Computed values

beta-gallium oxide, H on the O site, +1 charged defect at the triply coordinated O position with two Ga neighbors on tetrahedral sites | r2SCAN meta-GGA | displacement of H from the lattice site 0.31 Å
wurtzite aluminum nitride, H on the N site, defect charge of +2 | r2SCAN meta-GGA | displacement of H from the lattice site 0.20 Å